compound	symmetry	method	elastic Debye temperature [K]
PdAu2In	I-4m2	PBEsol	177.3
K4AgCl5	I4	PBEsol	194.8
IrRh2Al4	Cmmm	PBEsol	441.7
Li2HgSiSe4	I-42m	PBEsol	197.2
ordered Sr3Al0.5Ga0.5O	Fm-3m	BLYP	239.8
Cu8Pt3	C2/m	PET-OMat-S (machine-learned potential)	288.4
In5GaAs2Sb4	C2	PBEsol	213.7
Mg4La4N4S3O	Cm	MACE-MPA-0 (machine-learned potential)	244.4
PdSnSe2	R-3m	PBEsol	242.7
CuBiO3	Pnma	PBEsol	297.8
HT-TiPtGe	-	PBEsol	360.6
Ru5PdGa6	Immm	PBEsol	424.3